Simulation summary

At the r2SCAN+U level, triclinic Ni<sub>5</sub>(SeO<sub>3</sub>)<sub>4</sub>Br<sub>2</sub> (P-1, no. 2) (absolute temperature 600 K) shows a size of cubic forces relative to harmonic forces in per cent for classical thermal motion of 21, a four-phonon share of heat-carrying phonon scattering in per cent of 21 and a percentage of lattice thermal conductivity from wave-like tunnelling of 33.
At the r2SCAN+rVV10 level, orthorhombic Cd<sub>2</sub>SnAs<sub>4</sub> (Pnma, no. 62) (absolute temperature 300 K) shows a size of cubic forces relative to harmonic forces in per cent for classical thermal motion of 19, a four-phonon share of heat-carrying phonon scattering in per cent of 14 and a percentage of lattice thermal conductivity from wave-like tunnelling of 5.
At the r2SCAN level, orthorhombic La<sub>2</sub>PtO<sub>4</sub> (Cmce, no. 64) (absolute temperature 600 K) shows a size of cubic forces relative to harmonic forces in per cent for classical thermal motion of 25, a four-phonon share of heat-carrying phonon scattering in per cent of 26 and a percentage of lattice thermal conductivity from wave-like tunnelling of 12.
At the r2SCAN level, BaCuScS3 (Cmcm) (at 600 K) shows a size of cubic forces relative to harmonic forces in per cent for classical thermal motion of 29, a four-phonon share of heat-carrying phonon scattering in per cent of 15 and a percentage of lattice thermal conductivity from wave-like tunnelling of 14.
At the r2SCAN level, bowieite (Rh<sub>2</sub>S<sub>3</sub>) (absolute temperature 300 K) shows a size of cubic forces relative to harmonic forces in per cent for classical thermal motion of 11, a four-phonon share of heat-carrying phonon scattering in per cent of 2 and a percentage of lattice thermal conductivity from wave-like tunnelling of 1.
According to r2SCAN+U, triclinic NiTa<sub>2</sub>Te<sub>2</sub>O<sub>10</sub> (P-1, no. 2) (absolute temperature 600 K) has a size of cubic forces relative to harmonic forces in per cent for classical thermal motion of 20, a four-phonon share of heat-carrying phonon scattering in per cent of 11 and a percentage of lattice thermal conductivity from wave-like tunnelling of 23.
At the r2SCAN level, hexagonal Ti<sub>5</sub>Si<sub>3</sub> (absolute temperature 600 K) shows a size of cubic forces relative to harmonic forces in per cent for classical thermal motion of 18, a four-phonon share of heat-carrying phonon scattering in per cent of 8 and a percentage of lattice thermal conductivity from wave-like tunnelling of 6.
At the r2SCAN+rVV10 level, orthorhombic SiTe (Cmc2<sub>1</sub>, no. 36) (absolute temperature 600 K) shows a size of cubic forces relative to harmonic forces in per cent for classical thermal motion of 23, a four-phonon share of heat-carrying phonon scattering in per cent of 19 and a percentage of lattice thermal conductivity from wave-like tunnelling of 1.
According to r2SCAN+rVV10, orthorhombic NdBr<sub>3</sub> (Cmcm, no. 63) (absolute temperature 600 K) has a size of cubic forces relative to harmonic forces in per cent for classical thermal motion of 26, a four-phonon share of heat-carrying phonon scattering in per cent of 13 and a percentage of lattice thermal conductivity from wave-like tunnelling of 13.
According to r2SCAN, NbPt2 (Immm) (at 300 K) has a size of cubic forces relative to harmonic forces in per cent for classical thermal motion of 15, a four-phonon share of heat-carrying phonon scattering in per cent of 10 and a percentage of lattice thermal conductivity from wave-like tunnelling of 1.
According to r2SCAN, monoclinic ScAs<sub>3</sub>O<sub>9</sub> (Cc, no. 9) (absolute temperature 600 K) has a size of cubic forces relative to harmonic forces in per cent for classical thermal motion of 22, a four-phonon share of heat-carrying phonon scattering in per cent of 41 and a percentage of lattice thermal conductivity from wave-like tunnelling of 57.
According to r2SCAN+rVV10, BaCa2Bi2 (P-3m1) (at 300 K) has a size of cubic forces relative to harmonic forces in per cent for classical thermal motion of 20, a four-phonon share of heat-carrying phonon scattering in per cent of 12 and a percentage of lattice thermal conductivity from wave-like tunnelling of 1.
At the r2SCAN level, half-Heusler HoNiSb (absolute temperature 600 K) shows a size of cubic forces relative to harmonic forces in per cent for classical thermal motion of 20, a four-phonon share of heat-carrying phonon scattering in per cent of 13 and a percentage of lattice thermal conductivity from wave-like tunnelling of 2.
According to r2SCAN, monoclinic Ca<sub>2</sub>MgN<sub>2</sub> (P2<sub>1</sub>/c, no. 14) (absolute temperature 300 K) has a size of cubic forces relative to harmonic forces in per cent for classical thermal motion of 15, a four-phonon share of heat-carrying phonon scattering in per cent of 3 and a percentage of lattice thermal conductivity from wave-like tunnelling of 9.
According to r2SCAN+U, rhombohedral CrMo2O6V (R3) (at 600 kelvin) has a size of cubic forces relative to harmonic forces in per cent for classical thermal motion of 21, a four-phonon share of heat-carrying phonon scattering in per cent of 5 and a percentage of lattice thermal conductivity from wave-like tunnelling of 4.
At the r2SCAN+U+rVV10 level, Cs3Mo2Br9 (P63/mmc) (at 300 K) shows a size of cubic forces relative to harmonic forces in per cent for classical thermal motion of 23, a four-phonon share of heat-carrying phonon scattering in per cent of 14 and a percentage of lattice thermal conductivity from wave-like tunnelling of 22.